DFT results

Compound; Symmetry; Theory; Remark; Excess enthalpy over a mechanical mixture of Cmmm Cr3Co5 and Cmmm Mo3Co5 [meV/atom]
Co5MoCr2; Cmmm; DFT-LDA; doubtful: it includes the strain energy of another functional's geometry; -95.28